Calculated properties

compound & system & functional & remark & result \\
\hline
gaseous Co(CO)2(NO)(OH2) & name: aquadicarbonyl(nitrosyl)cobalt & ωB97M-V//ωB97X-D3(BJ) & not checked against measurements; spin-contaminated; not a one-electron transition, so may not be a spectrum's first strong band & electron affinity at the fixed neutral geometry 0.17 eV \\
gaseous BiI3 & name: bismuth triiodide & r2SCAN-D4//ωB97X-D3(BJ) & not checked against measurements; probably a little low, as the bonds to iodine come out too short & electron affinity at the fixed neutral geometry 1.75 eV; anion VDE 3.45 eV \\